First-principles data

[DFT (r2SCAN)] Ir3RhSi4Y2 (P-4m2): states at the Fermi level = 0.37 per eV per atom